First-principles data

[RPBE//r2SCAN+rVV10] initially unpassivated aluminum (110) surface with nitrogen adsorbed to an areal density of 8.9 atoms/nm², reaction NH3(g) → N(surface) + 3/2 H2(g), simulation cell with a 0.90 nm² cross-section parallel to the surface (remark: r2SCAN+rVV10 missed its lab check; a rebuilt layer, which a real surface needn't reach): mean energy of reaction for building up this coverage from zero = -0.57 eV
[RPBE//r2SCAN+rVV10] H-covered Si(100) at 6.8 H atoms/nm², starting from the clean p(2×2) buckled-dimer surface, reaction H(g) → H(surface), simulation cell with a 1.18 nm² cross-section parallel to the surface (remark: r2SCAN+rVV10 missed its lab check on metals): mean energy of reaction for building up this coverage from zero = -3.17 eV
[r2SCAN+rVV10] initially unpassivated copper (111) surface with fluorine adsorbed to an areal density of 6.1 atoms/nm², reaction 1/2 F2(g) → F(surface), simulation cell with a 0.66 nm² cross-section parallel to the surface (remark: this method missed its lab check): mean energy of reaction for building up this coverage from zero = -3.18 eV, avg. reaction energy, initial coverage 4.6 nm⁻², final coverage as stated = -3.20 eV
[r2SCAN+rVV10] F-containing amorphous HfO2 (restructured, HF uptake of 1.7 molecules nm⁻²), reaction HF(g) → HF(surface, split or whole), simulation cell with a 1.20 nm² cross-section parallel to the surface (remark: not checked against measurements; a rebuilt layer, which a real surface needn't reach; one patch of a glass that a learned potential made): mean energy of reaction for building up this coverage from zero = -1.41 eV, avg. reaction energy, initial coverage 0.8 nm⁻², final coverage as stated = -1.39 eV
[rev-vdW-DF2//r2SCAN+rVV10] AlN(10-10), with one OH on each top Al and one H on each top N, after replacing 2.2 OH per nm² by Cl, reaction OH(surface) + HCl(g) → Cl(surface) + H2O(g), simulation cell with a 0.93 nm² cross-section parallel to the surface (remark: not checked against measurements; the starting surface has a lower form): mean energy of reaction for building up this coverage from zero = -0.14 eV, avg. reaction energy, initial coverage 1.1 nm⁻², final coverage as stated = -0.12 eV
[rev-vdW-DF2//r2SCAN+rVV10] O-modified Cl:Si0.5Ge0.5(100)-(2×1) (6.5 O adsorbed per nm², initially one Cl per dimer atom), reaction 1/2 O2(g) → O(surface), simulation cell with a 1.23 nm² cross-section parallel to the surface (remark: r2SCAN+rVV10 missed its lab check on metals; a rebuilt layer, which a real surface needn't reach; one random arrangement of the alloy): mean energy of reaction for building up this coverage from zero = -3.73 eV, avg. reaction energy, initial coverage 3.3 nm⁻², final coverage as stated = -3.84 eV
[HSE06//r2SCAN+rVV10] Cl-adsorbed β-Si3N4(10-10) (13.6 atoms/nm² added to the pristine surface), reaction HCl(g) → Cl(surface) + 1/2 H2(g), simulation cell with a 1.32 nm² cross-section parallel to the surface (remark: not checked against measurements; a rebuilt layer, which a real surface needn't reach): mean energy of reaction for building up this coverage from zero = 0.23 eV
[rev-vdW-DF2//r2SCAN+rVV10] initially bare amorphous Al2O3, after adsorbing 14.4 HF per nm², reaction HF(g) → HF(surface, split or whole), 1.11 nm² cell (remark: not checked against measurements; a rebuilt layer, which a real surface needn't reach; one patch of a glass that a learned potential made; the slab may be too thin): mean energy of reaction for building up this coverage from zero = -1.33 eV, avg. reaction energy, initial coverage 9.9 nm⁻², final coverage as stated = -1.08 eV